First-principles data

crystal & space group & functional & volume per atom [A^3/atom] \\
\hline
U2VO7(PO4) & I-4m2 & DFT-r2SCAN & 19.5 \\
monoclinic Ni2CuO3 & No. 12 & r²SCAN+U & 9.4 \\
monoclinic Fe4MnLiO8 & No. 12 & PBE+U & 10.7 \\
W2Re4B3 & Pbcn & DFT-r2SCAN & 12.5 \\